DFT results

PBEsol on HSE06 geometries predicts that a pair made of the indium vacancy and substitutional titanium on the indium site in cubic In<sub>2</sub>O<sub>3</sub> (charge -1, spin 1/2, on the In site with 6 O at a mean 2.18 Å and the In site with 6 O at a mean 2.19 Å, about C1 symmetry, nucleus: In with 6 O at 2.13 to 2.23 Å, 4.7 Å from the atom with the most spin) (remark: this charge is never the stable one; the isotropic part lacks core polarization) has an indium-115 isotropic HFC constant of -26.7 MHz and a ¹¹⁵In dipolar hyperfine coupling T (A∥ = A<sub>iso</sub> + 2T) of 1.15 MHz.

DD-PBE0 on HSE06 geometries gives a pair made of substitutional nitrogen on the oxygen site and substitutional aluminum on the gallium site in InGaZnO<sub>4</sub> in No. 10 (Ga and Zn ordered in rows, charge +2, spin 1/2, on the O site with 2 Ga and 2 Zn at a mean 1.99 Å, about Cs symmetry, nucleus: In with 6 O at 2.13 to 2.23 Å, 3.02 Å from the atom with the most spin) (remark: the isotropic part lacks core polarization) an indium-115 isotropic HFC constant of -25.2 MHz and a ¹¹⁵In dipolar hyperfine coupling T (A∥ = A<sub>iso</sub> + 2T) of -0.72 MHz.